Simulation summary

| Crystal | Symmetry | Functional | Remark | Frequency of the most unstable phonon mode [1/cm] |
|---|---|---|---|---|
| SrAg2InF8 | P-1 | r²SCAN | has imaginary modes | -85 |